fluorite-type YbF2, nonmagnetic calculation by PBE0 → computed least direct gap 2.73 eV, density 7.91 g/cm³ [experimental value: YbF2 (Fm-3m): density 7.985 g/cm³ (293 K)]
Fe4F13 in P-4m2 by r2SCAN+U → net magnetic moment 0.0 μB per atom